With r2SCAN+rVV10 + transition-state theory with a kT/h prefactor, we obtain for a Si dangling bond (backed by three O) near the interface of SiO2 on Si0.75Ge0.25(110) strained to Si (4.3 Å into the amorphous SiO2 from interface 2, total charge 0, reaction: Si• + HF → Si-F + H) (remark: one path at one site in one model; not checked against measurements) an order of magnitude, log10(k/s⁻¹), of the forward rate with zero-point vibrational energy correction at 125 °C of 5.9, an order of magnitude, log10(k/s⁻¹), of the forward rate with zero-point vibrational energy correction at 400 °C of 9.0, a log10 kr (s⁻¹, ZPE-corrected, T = 125 °C) of -9.4 and a log10 kr (s⁻¹, ZPE-corrected, T = 400 °C) of 0.0.
Calculations on model 2 of the a-SiO2/a-InGaZnO4 interface with a nearby oxygen vacancy (5.3 Å into the amorphous SiO2 from interface 2, total charge 0, reaction: Si-Si + H2 → Si-H + H-Si) with r2SCAN+rVV10 + transition-state theory with a kT/h prefactor (remark: one path at one site in one model; may include a change elsewhere in the stack; not checked against measurements) yield an order of magnitude, log10(k/s⁻¹), of the forward rate with zero-point vibrational energy correction at 125 °C of -7.4, an order of magnitude, log10(k/s⁻¹), of the forward rate with zero-point vibrational energy correction at 400 °C of 1.1, a log10 kr (s⁻¹, ZPE-corrected, T = 125 °C) of -30.0 and a log10 kr (s⁻¹, ZPE-corrected, T = 400 °C) of -12.3.
With HSE06 + transition-state theory with a kT/h prefactor, we obtain for a regular C-C bond near the interface of SiO2 on the polar faces of 4H-SiC (model 4) (1.1 Å into the 4H-SiC from interface 1, the Si face, (0001), of 4H-SiC against SiO2, total charge 0, reaction: C-C + H2O → C-OH + H-C) (remark: one path at one site in one model; not checked against measurements) an order of magnitude, log10(k/s⁻¹), of the forward rate with zero-point vibrational energy correction at 125 °C of -30.9, an order of magnitude, log10(k/s⁻¹), of the forward rate with zero-point vibrational energy correction at 400 °C of -12.8, a log10 kr (s⁻¹, ZPE-corrected, T = 125 °C) of -11.1 and a log10 kr (s⁻¹, ZPE-corrected, T = 400 °C) of -1.1.
With HISS + transition-state theory with a kT/h prefactor, we obtain for a near-interface Si dangling bond with three O neighbours in SiO2/Si(001) (model 2) (2.6 Å into the amorphous SiO2 from interface 1, total charge 0, reaction: Si-H + HF → Si-F + H2) (remark: one path at one site in one model; not checked against measurements) an order of magnitude, log10(k/s⁻¹), of the forward rate with zero-point vibrational energy correction at 125 °C of -7.1, an order of magnitude, log10(k/s⁻¹), of the forward rate with zero-point vibrational energy correction at 400 °C of 1.3, a log10 kr (s⁻¹, ZPE-corrected, T = 125 °C) of -24.5 and a log10 kr (s⁻¹, ZPE-corrected, T = 400 °C) of -9.0.
With LC-ωPBE + transition-state theory with a kT/h prefactor, we obtain for a Ge dangling bond (backed by two Si and one Ge) near the interface of SiO2 on relaxed Si0.5Ge0.5(001) (1.4 Å into the Si0.5Ge0.5 from interface 1, total charge 0, reaction: Ge• + H2 → Ge-H + H) (remark: one path at one site in one model; the released atom ends up bonded, not free; an end point may not be fully relaxed; the same calculation in HSE06 missed its lab check) an order of magnitude, log10(k/s⁻¹), of the forward rate with zero-point vibrational energy correction at 125 °C of -1.1, an order of magnitude, log10(k/s⁻¹), of the forward rate with zero-point vibrational energy correction at 400 °C of 4.8, a log10 kr (s⁻¹, ZPE-corrected, T = 125 °C) of 3.5 and a log10 kr (s⁻¹, ZPE-corrected, T = 400 °C) of 7.6.
Calculations on an O vacancy in the near-interface region of amorphous Al2O3 on (001)-oriented bixbyite In2O3 (2.4 Å into the bixbyite In2O3 from interface 1, total charge +2, reaction: H in the O vacancy + H on a nearby anion → the vacancy + H2) with HSE06 + transition-state theory with a kT/h prefactor (remark: one path at one site in one model; the reactants have a lower arrangement; not checked against measurements) yield an order of magnitude, log10(k/s⁻¹), of the forward rate with zero-point vibrational energy correction at 125 °C of 5.0 and an order of magnitude, log10(k/s⁻¹), of the forward rate with zero-point vibrational energy correction at 400 °C of 8.5.
With r2SCAN + transition-state theory with a kT/h prefactor, we obtain for ordinary Zn–O bond in the vicinity of the interface of amorphous Al2O3 on amorphous InGaZn4O7 (0.2 Å into the amorphous Al2O3 from interface 1, total charge 0, reaction: Zn-O + H2O → Zn-OH + H-O) (remark: one path at one site in one model; not checked against measurements) an order of magnitude, log10(k/s⁻¹), of the forward rate with zero-point vibrational energy correction at 125 °C of -4.4, an order of magnitude, log10(k/s⁻¹), of the forward rate with zero-point vibrational energy correction at 400 °C of 2.9, a log10 kr (s⁻¹, ZPE-corrected, T = 125 °C) of -2.8 and a log10 kr (s⁻¹, ZPE-corrected, T = 400 °C) of 3.8.
With HISS + transition-state theory with a kT/h prefactor, we obtain for a near-interface Si dangling bond with three Si back-bonds at HfSiO4/Si(001) (0.6 Å into the Si from interface 1, the upper (001) face of Si against HfSiO4, total charge 0, reaction: Si-H → bare Si + H in a nearby bond) (remark: one path at one site in one model; the same calculation in HSE06 missed its lab check) an order of magnitude, log10(k/s⁻¹), of the forward rate with zero-point vibrational energy correction at 125 °C of -21.9, an order of magnitude, log10(k/s⁻¹), of the forward rate with zero-point vibrational energy correction at 400 °C of -7.4, a log10 kr (s⁻¹, ZPE-corrected, T = 125 °C) of -0.4 and a log10 kr (s⁻¹, ZPE-corrected, T = 400 °C) of 5.2.
With r2SCAN + transition-state theory with a kT/h prefactor, we obtain for a regular In-O bond near the interface of amorphous Al2O3 on amorphous InGaZnO4 (3.3 Å into the amorphous InGaZnO4 from interface 2, total charge 0, reaction: In-O + H2 → In-H + H-O) (remark: one path at one site in one model; may include a change elsewhere in the stack; not checked against measurements) an order of magnitude, log10(k/s⁻¹), of the forward rate with zero-point vibrational energy correction at 125 °C of -0.3 and an order of magnitude, log10(k/s⁻¹), of the forward rate with zero-point vibrational energy correction at 400 °C of 5.3.
Calculations on a regular Si-O bond near the interface of SiO2 on the polar faces of Al0.25Ga0.75N (1.6 Å into the amorphous SiO2 from interface 1, the metal face, (0001), of Al0.25Ga0.75N against SiO2, total charge 0, reaction: Si-O + H2 → Si-H + H-O) with RPBE + transition-state theory with a kT/h prefactor (remark: one path at one site in one model; may include a change elsewhere in the stack; not checked against measurements) yield an order of magnitude, log10(k/s⁻¹), of the forward rate with zero-point vibrational energy correction at 125 °C of -3.8, an order of magnitude, log10(k/s⁻¹), of the forward rate with zero-point vibrational energy correction at 400 °C of 3.3, a log10 kr (s⁻¹, ZPE-corrected, T = 125 °C) of -6.1 and a log10 kr (s⁻¹, ZPE-corrected, T = 400 °C) of 1.9.
With HSE06 + transition-state theory with a kT/h prefactor, we obtain for ordinary oxygen site in the vicinity of the interface of amorphous Al2O3 on amorphous In3GaZn2O8 (0.1 Å into the amorphous In3GaZn2O8 from interface 1, total charge +1, reaction: O-H → H on another O, sought towards the channel's middle) (remark: one path at one site in one model; not checked against measurements) an order of magnitude, log10(k/s⁻¹), of the forward rate with zero-point vibrational energy correction at 125 °C of 9.2, an order of magnitude, log10(k/s⁻¹), of the forward rate with zero-point vibrational energy correction at 400 °C of 11.0, a log10 kr (s⁻¹, ZPE-corrected, T = 125 °C) of 5.2 and a log10 kr (s⁻¹, ZPE-corrected, T = 400 °C) of 8.6.
Calculations on near-interfacial V_O in an amorphous HfO2/InGaZnO4 bilayer, both layers amorphous (6.3 Å into the amorphous InGaZnO4 from interface 1, total charge +1, reaction: H in the O vacancy → the vacancy + H on a nearby anion) with HSE06 + transition-state theory with a kT/h prefactor (remark: one path at one site in one model; not checked against measurements) yield an order of magnitude, log10(k/s⁻¹), of the forward rate with zero-point vibrational energy correction at 125 °C of -3.2, an order of magnitude, log10(k/s⁻¹), of the forward rate with zero-point vibrational energy correction at 400 °C of 3.6, a log10 kr (s⁻¹, ZPE-corrected, T = 125 °C) of -7.5 and a log10 kr (s⁻¹, ZPE-corrected, T = 400 °C) of 1.0.
Calculations on ordinary Ga–O bond in the vicinity of the interface of amorphous HfO2 on amorphous InGa3Zn2O8 (1.6 Å into the amorphous InGa3Zn2O8 from interface 2, total charge 0, reaction: among the atoms of Ga-O + H2, a step that breaks Ga-O, In-O, In-O, Hf-O, Hf-H and H-H and forms In-H, O-Hf and O-H) with r2SCAN+rVV10 + transition-state theory with a kT/h prefactor (remark: one path at one site in one model; a more direct path may be much lower; the reactants have a lower arrangement; not checked against measurements) yield an order of magnitude, log10(k/s⁻¹), of the forward rate with zero-point vibrational energy correction at 125 °C of -1.5 and an order of magnitude, log10(k/s⁻¹), of the forward rate with zero-point vibrational energy correction at 400 °C of 4.6.
Calculations on an As dangling bond (backed by one Al, one Ga and one In) near the interface of Al2O3 on As-terminated In0.5Ga0.5As(001) (1.1 Å into the In0.5Ga0.5As from interface 1, the upper As-terminated (001) face of In0.5Ga0.5As against Al2O3, total charge 0, reaction: among the atoms of As• + H2O, a step that breaks O-H and forms As-H) with RPBE + transition-state theory with a kT/h prefactor (remark: one path at one site in one model; a more direct path may be much lower; may include a change elsewhere in the stack; not checked against measurements) yield an order of magnitude, log10(k/s⁻¹), of the forward rate with zero-point vibrational energy correction at 125 °C of 11.0 and an order of magnitude, log10(k/s⁻¹), of the forward rate with zero-point vibrational energy correction at 400 °C of 12.0.
With HISS + transition-state theory with a kT/h prefactor, we obtain for a near-interface Ga dangling bond with three N back-bonds at Si3N4 on both polar faces of GaN (0.6 Å into the GaN from interface 1, the Ga face, (0001), of GaN against Si3N4, total charge 0, reaction: Ga-H + H′2 → Ga-H′ + HH′) (remark: one path at one site in one model; the H2 is bound to the site; not checked against measurements) an order of magnitude, log10(k/s⁻¹), of the forward rate with zero-point vibrational energy correction at 125 °C of 3.3 and an order of magnitude, log10(k/s⁻¹), of the forward rate with zero-point vibrational energy correction at 400 °C of 7.4.
Calculations on a Ge dangling bond backed by two O and one Ge near the GeO2/Ge(001) interface (model 2) (1.1 Å into the amorphous GeO2 from interface 1, total charge 0, reaction: Ge• + H2 → Ge-H + H) with RPBE + transition-state theory with a kT/h prefactor (remark: one path at one site in one model; not checked against measurements) yield an order of magnitude, log10(k/s⁻¹), of the forward rate with zero-point vibrational energy correction at 125 °C of -5.4 and an order of magnitude, log10(k/s⁻¹), of the forward rate with zero-point vibrational energy correction at 400 °C of 2.3.
Calculations on a regular Al-O bond near the interface of Al2O3 on GaN(0001) (1.6 Å into the amorphous Al2O3 from interface 1, the Ga face, (0001), of GaN against Al2O3, total charge 0, reaction: among the atoms of Al-O + H2, a step that breaks Ga-O, O-Al and H-H and forms Ga-H and O-H) with r2SCAN + transition-state theory with a kT/h prefactor (remark: one path at one site in one model; a more direct path may be much lower; not checked against measurements) yield an order of magnitude, log10(k/s⁻¹), of the forward rate with zero-point vibrational energy correction at 125 °C of 2.5, an order of magnitude, log10(k/s⁻¹), of the forward rate with zero-point vibrational energy correction at 400 °C of 7.0, a log10 kr (s⁻¹, ZPE-corrected, T = 125 °C) of 9.2 and a log10 kr (s⁻¹, ZPE-corrected, T = 400 °C) of 10.9.
With r2SCAN+rVV10 + transition-state theory with a kT/h prefactor, we obtain for a regular Si-O bond near the interface of orthorhombic Hf0.5Zr0.5O2(100) on amorphous SiO2 (0.6 Å into the amorphous SiO2 from interface 1, total charge 0, reaction: Si-O + H2 → Si-H + H-O) (remark: one path at one site in one model; may include a change elsewhere in the stack; not checked against measurements) an order of magnitude, log10(k/s⁻¹), of the forward rate with zero-point vibrational energy correction at 125 °C of -24.0, an order of magnitude, log10(k/s⁻¹), of the forward rate with zero-point vibrational energy correction at 400 °C of -8.7, a log10 kr (s⁻¹, ZPE-corrected, T = 125 °C) of 6.8 and a log10 kr (s⁻¹, ZPE-corrected, T = 400 °C) of 9.5.
With r2SCAN+rVV10 + transition-state theory with a kT/h prefactor, we obtain for a Si dangling bond (backed by two Ge and one Si) near the interface of HfO2/SiO2 on Si0.75Ge0.25(001) strained to Si (0.6 Å into the Si0.75Ge0.25 from interface 4, the lower (001) face of Si0.75Ge0.25 against SiO2, total charge 0, reaction: Si• + NH3 → Si-NH2 + H) (remark: one path at one site in one model; the bonds that change differ from those named; the released atom ends up bonded, not free; not checked against measurements) an order of magnitude, log10(k/s⁻¹), of the forward rate with zero-point vibrational energy correction at 125 °C of 0.2, an order of magnitude, log10(k/s⁻¹), of the forward rate with zero-point vibrational energy correction at 400 °C of 5.6, a log10 kr (s⁻¹, ZPE-corrected, T = 125 °C) of 8.2 and a log10 kr (s⁻¹, ZPE-corrected, T = 400 °C) of 10.4.
Calculations on an As_2O≡Ga• centre near the interface of Al2O3 on Ga-terminated GaAs(001) (0.8 Å into the GaAs from interface 1, the upper cation-terminated (001) face of GaAs against Al2O3, total charge -1, reaction: Ga-H + H in a bond of the channel → bare Ga + H2) with HISS + transition-state theory with a kT/h prefactor (remark: one path at one site in one model; the H2 is bound to the site; an end point may not be fully relaxed; the path dips below its start; not checked against measurements) yield an order of magnitude, log10(k/s⁻¹), of the forward rate with zero-point vibrational energy correction at 125 °C of 0.2 and an order of magnitude, log10(k/s⁻¹), of the forward rate with zero-point vibrational energy correction at 400 °C of 5.7.
Calculations on ordinary Si–O bond in the vicinity of the interface of amorphous HfO2 on amorphous SiO2 (1.3 Å into the amorphous SiO2 from interface 1, total charge 0, reaction: Si-O + H2 → Si-H + H-O) with HISS + transition-state theory with a kT/h prefactor (remark: one path at one site in one model; not checked against measurements) yield an order of magnitude, log10(k/s⁻¹), of the forward rate with zero-point vibrational energy correction at 125 °C of -41.0 and an order of magnitude, log10(k/s⁻¹), of the forward rate with zero-point vibrational energy correction at 400 °C of -18.7.
Calculations on Si DB with Si_2O backbonding near the Al2O3/Si(001) interface (0.6 Å into the Si from interface 2, the lower (001) face of Si against Al2O3, total charge 0, reaction: Si• + H2 → Si-H + H) with HISS + transition-state theory with a kT/h prefactor (remark: one path at one site in one model; the released atom ends up bonded, not free; the same calculation in HSE06 missed its lab check) yield an order of magnitude, log10(k/s⁻¹), of the forward rate with zero-point vibrational energy correction at 125 °C of 2.7 and an order of magnitude, log10(k/s⁻¹), of the forward rate with zero-point vibrational energy correction at 400 °C of 7.1.